Calculated properties

* Ag2Al [P4/nmm], platinum on the silver site (Pt(Ag)) (next to 12 Ag), 1 in 16: MS0 (remark: doubtful) N(E) within ~0.4 eV of EF 0.369 states/eV per atom
* TaNiAl2 [P4/mmm]: hybrid DFT (HSE06) N(E) within ~0.2 eV of EF 0.300 states/eV per atom, ⟨vF⟩ 6.102 10⁵ m/s
* ordered Hf0.5Zr0.5SnS4 [C2/m]: hybrid DFT (HSE06) calculated largest gap near EF 1.197 eV, calculated electronic gap between occupied and empty levels 1.197 eV
* HfSn2Se6 [R-3], Te substituting for Se, 1 in 24: HSE06+D3(BJ) (remark: doubtful: it includes the strain energy of another functional's geometry) ΔE_sub 0.64 eV
* In3AlAs4 [Pm], Cd substituting for Al (site 1 of 2), 1 in 4: PBEsol+U (remark: doubtful) total spin moment ms of the cell 0.234 Bohr magnetons, max. atomic spin moment ms 0.035 Bohr magnetons
* Ir4CoAl5 (101) surface [P4/mmm], 11.6 Å film: hybrid DFT (HSE06) N(E) within ~0.2 eV of EF 0.228 states/eV per atom, spin polarisation near the Fermi level 1.66 %, max. atomic spin moment ms 1.217 Bohr magnetons
* ordered HgS0.2Se0.2Te0.6 [Cm]: r²SCAN0 calculated largest gap near EF 0.594 eV, calculated electronic gap between occupied and empty levels 0.594 eV
* HfTaSe4 [P-3m1]: r²SCAN+D3(BJ) cell length a 3.620 angstrom, unit cell dimension c 24.88 angstrom
* Ti3NiAgAl [I4/mmm]: r²SCAN+rVV10 cell volume per atom 15.3 Å3/atom
* ordered SrYAuSe0.5S2.5 [Pm]: PET-OMAD-S (machine-learned potential) cell volume per atom 23.3 Å3/atom
* SrPb2V2O8 [R-3m]: DFT (r2SCAN) directional harmonic mean hole mass ⟨1/mh*⟩⁻¹ 1.104 m₀
* Pb2Sn4S3Se3 [P2/m], (110) surface, 7.2 Å film: vdW-DF2 (remark: doubtful: it includes the strain energy of another functional's geometry) E_surf 0.28 J m⁻²
* Zn2SnSe3S [Cm]: DFT-PBEsol cell volume per atom 24.0 Å3/atom
* RaNaAgSiS4 [C2]: MS-B86bl cell volume per atom 25.2 Å3/atom
* MnFe4Ni5 (110) surface [P4/m], 11.7 Å film: DFT (r2SCAN) net magnetization 1.93 μB per atom
* Ti3Cu2Ga (101) surface [P4/mmm], 10.8 Å film: DFT (r2SCAN) N(E) within ~0.2 eV of EF 1.248 states/eV per atom
* ZrSi2 [C2/c], lead on the silicon site (Pb(Si)) (next to 4 Si and 4 Zr), 1 in 20: hybrid DFT (HSE06) ΔE_sub 1.55 eV
* CoNiInSb [P21]: MACE-MPA-0 (machine-learned potential) Voigt–Reuss–Hill shear modulus 20.23 GPa, aggregate Young's modulus Y (VRH) 57.16 GPa, Voigt-Reuss-Hill Poisson ratio ν_VRH 0.412, polycrystalline P-wave velocity 3.867 km s⁻¹, transverse wave speed cT in a polycrystalline solid 1.492 km s⁻¹, Debye temperature derived from elastic moduli 199.2 K
* PbSnS2 [P-1], Au substituting for Sn, 1 in 8: AM05 (remark: doubtful: it includes the strain energy of another functional's geometry) ΔE_sub 1.29 eV
* TaRuO4 (110) surface [I41md], 9.6 Å film: DFT (LDA) (remark: doubtful) WF 6.20 eV
* CaCo2Sn2 (101) surface [I4/mmm], 3.9 Å film: WC (remark: doubtful) WF 4.22 eV
* Ge5Si (001) surface [C2/m], 10.2 Å film, hydrogen-capped: HSEsol ionisation energy 5.05 eV
* HfZr4CN4 (010) surface [Imm2], 9.1 Å film: hybrid DFT (HSE06) WF 2.11 eV
* Hf2ZrNbS8 [Pm]: rev-vdW-DF2 (remark: doubtful: it includes the strain energy of another functional's geometry) E_f -1.58 eV/atom